CaCu2MgP2 (11-20) surface (P-3m1, No. 164), 5.9 Å thick layer; HSE06; electron affinity: 3.55 eV
IrNiSi (F-43m), (110) surface, 3.8 Å film; r2SCAN+rVV10; surface energy: 2.61 J/m2
La2AlSi (Pmc21); HISS+SOC; computed band gap: 0.00 eV
InPd6V (P4/mmm, No. 123); r2SCAN; density of states within about 0.4 eV of the Fermi level: 0.700 states/eV per atom; spin polarisation near the Fermi level: 32.72 %; largest spin moment on one atom: 1.445 μB
C3HfNb2 (10-10) surface (P-3m1, No. 164), 5.5 Å thick layer; LDA; density of states within about 0.2 eV of the Fermi level: 0.665 states/eV per atom
SrRuP2O8 (C2/m), N substituting for O (site 1 of 3), 12.5% N; CAM-B3LYP; computed gap between filled and empty levels: 5.285 eV; net spin moment of the cell: 1 μB; largest spin moment on one atom: 0.640 μB
PdRh2Ru (P4/mmm, No. 123), Ru-site Cu (Cu_Ru), 1-in-8 replacement; HSE06; density of states within about 0.4 eV of the Fermi level: 0.853 states/eV per atom
Nb5Pt3O (P63/mcm); r2SCAN; lattice constant a: 8.003 Å; lattice constant c: 5.027 Å
1T-SnSe2 (P-3m1); LDA; computed widest gap near the Fermi level: 0.496 eV; computed gap between filled and empty levels: 0.496 eV; vs measured: band gap 1.03 eV (CdI2 type, single crystal, 77 K, indirect, forbidden transitions, phonon energy ignored, optical absorption edge)
Mo2S10Sn2W (Cm, No. 8), two-dimensional (2D) nanosheet, 2-layer-thick film; r2SCAN+D3(BJ); electron affinity: 5.49 eV
BC4CuN4 (P-43m, No. 215); GW (G₀W₀@r2SCAN); computed widest gap near the Fermi level: 5.247 eV; computed gap between filled and empty levels: 5.247 eV
rock-salt PbSe (Fm-3m), Pd substituting for Pb, 1 in 16; optB88-vdW (remark: doubtful: it includes the strain energy of another functional's geometry); substitution energy: 2.38 eV